{"compound": "Hf2NbIn", "space_group": "Cmcm, #63", "method": "r²SCAN+SOC", "calculated energy band gap [eV]": 0.0}
{"compound": "D019 WIr3", "space_group": "P63/mmc", "method": "LDA", "average DOS within approximately ±0.2 eV of the Fermi level [states/eV per atom]": 0.539}
{"compound": "AsF3", "space_group": "P63/mmc", "method": "TASK", "m_e* [m0]": 1.27}
{"compound": "Hg2Tl4SeS", "space_group": "P2/m, #10", "method": "PBEsol", "Hill shear modulus [GPa]": 9.56, "isotropic Young's modulus in the Voigt–Reuss–Hill (VRH) scheme [GPa]": 24.86, "Voigt-Reuss-Hill Poisson ratio ν_VRH": 0.300, "longitudinal wave speed c_L in a polycrystal [km/s]": 1.860, "polycrystalline shear wave velocity [km/s]": 0.994, "Debye temperature Θ_D from the average sound velocity [K]": 108.2}
{"compound": "C18H4Cl4N4S4", "space_group": "P-1", "system": "at 2 GPa", "method": "DD-r²SCANH", "remark": "doubtful: the k-mesh, or the interpolation on it, may be too coarse", "calculated min. direct gap [eV]": 2.241}
{"compound": "MgCd2Sc6In3", "space_group": "C2/m", "method": "MACE-MPA-0 (machine-learned potential)", "K_0 [GPa]": 61}
{"compound": "NbNi5", "space_group": "F-43m", "system": "at 3 GPa", "method": "r2SCAN", "calculated energy band gap [eV]": 0.0}
{"compound": "Nb2As2P", "space_group": "Cm, #8", "system": "keeping the Mo2As2P lattice", "method": "PBEsol", "average DOS within approximately ±0.2 eV of the Fermi level [states/eV per atom]": 0.532}
{"compound": "La2Ni3MnSi4", "space_group": "P-4m2, #115", "system": "keeping the La2Ni3MnGe4 lattice", "method": "PET-OMat-S (machine-learned potential)", "K_0 [GPa]": 79}
{"compound": "CuAg", "space_group": "Pmma", "system": "on the lattice of AgAu", "method": "PBEsol", "remark": "doubtful", "mean carrier speed at the Fermi energy [10⁵ m/s]": 9.714}
{"compound": "In3Cu2Co2Sb3", "space_group": "P3m1, #156", "method": "WC", "average DOS within approximately ±0.2 eV of the Fermi level [states/eV per atom]": 0.504}
{"compound": "Rb2KAg3Sb2", "space_group": "R-3m, #166", "system": "-2% equibiaxial strain in (10-10)", "method": "PBEsol", "strain energy [meV per atom]": 2.540, "average in-plane stress (tensile positive) [GPa]": -0.629}
{"compound": "C3H5NS2", "space_group": "P-1, #2", "method": "r²SCAN+D4", "remark": "doubtful: it includes the strain energy of another functional's geometry", "ΔH_f [eV atom⁻¹]": -0.1}
{"compound": "BaMnAs", "space_group": "P4/nmm", "system": "at 4.5 GPa", "method": "PBEsol", "average DOS within approximately ±0.2 eV of the Fermi level [states/eV per atom]": 0.454, "spin polarization near the Fermi level [%]": -37.22, "c11 [GPa]": 111.3, "c12 [GPa]": 61.87, "c13 [GPa]": 25.84, "c33 [GPa]": 22.82}
{"compound": "87R-silicon carbide", "space_group": "R3m, #160", "system": "+2.4% biaxial strain parallel to (0001), zero out-of-plane strain", "lab value": "unstrained SiC (phase not stated): electron mass 0.6 m_e", "method": "GFN1-xTB (tight binding)", "m_e* [m0]": 0.63}
{"compound": "Hg2Pt2Ga", "space_group": "Immm", "method": "PBEsol", "ΔH_f [eV atom⁻¹]": -0.2}